Simulation summary

[r2SCAN-L] ZrPd2Ga (space group No. 194): near-Fermi-level density of states (DOS, window half-width ≈ 0.2 eV) = 0.614 states/eV per atom